According to optPBE-vdW, Sc4GeSe2S [P2/m] has a mean density of states in a window of roughly ±0.2 eV centred on E_F of 0.441 states/eV per atom. According to DFT (PBEsol), tetragonal calcium chromium manganese phosphide CaCrMnP2 [No. 119] (+3% biaxial strain in the (100) plane) has a mean density of states in a window of roughly ±0.2 eV centred on E_F of 0.589 states/eV per atom, a spin polarisation near the Fermi level of -9.55 %, a maximum local spin moment of 1.705 Bohr magnetons, an energy relative to the unstrained structure of 12.67 meV/atom and a mean in-plane stress σ_∥ (positive = tensile) of 4.220 GPa. According to SOGGA, tetragonal intermetallic Ru2Pt [No. 139] has a mean density of states in a window of roughly ±0.2 eV centred on E_F of 0.867 states/eV per atom, a ⟨v_F⟩ of 5.486 10⁵ m/s, a Drude plasma energy ħω_p averaged over directions of 7.763 eV, an intraband plasma frequency ω_p (E ∥ ab) of 8.529 eV, an intraband plasma frequency ω_p (E ∥ c) of 5.941 eV and a ρ_0λ averaged over transport directions of 5.338 10⁻¹⁶ Ω m². According to r2SCAN meta-GGA, tetragonal intermetallic La3Zn2Ga [No. 123] has a mean density of states in a window of roughly ±0.2 eV centred on E_F of 1.030 states/eV per atom.